First-principles data

TM predicts that cubic Ni2Y (Fd-3m, cubic) (lattice taken from CmNi2) has a net moment of 0.00 μB per atom.

AM05 predicts that tetragonal Co5MnPd2 (I4/mmm, tetragonal) has a net moment of 1.60 μB per atom.

HSE06 gives tetragonal AuRh2Ti3 (P4/mmm, tetragonal) a net moment of 0.40 μB per atom.

r2SCAN+rVV10 gives cubic Co4ScZn (F-43m, cubic) (uniaxial strain ε = +4.5% along [111]) a net moment of 0.96 μB per atom.